{"formula": "InGa2AlSb4", "sg": "Cm", "xc": "SevenNet-0 (machine-learned potential)", "minimum optical phonon frequency ω_min at the Γ point (imaginary modes negative) [cm^-1]": 41.94}